Simulation summary

According to ωB97X-D3(BJ), gaseous MnBr(CO)4⁻ (doublet, anion of: bromotetracarbonylmanganese) has a θ_max(C–Mn–C) of 175 degrees.